1. MnCo3Ni4Ge4 [P-3m1]: r2SCAN meta-GGA magnetic moment 0.0 μB/atom
2. YZrIrO₆ [Pca2₁]: r2SCAN+rVV10 magnetic moment 0.0 μB/atom
3. Ti₃VRu₈Ge₃Si [Pm3̄m]: r2SCAN meta-GGA (remark: the magnetic order is undecided) magnetic moment 0.1 μB/atom
4. Ni₃Ta₇O₁₉ [P6₃/m]: r2SCAN meta-GGA (remark: the magnetic order is undecided) magnetic moment 0.1 μB/atom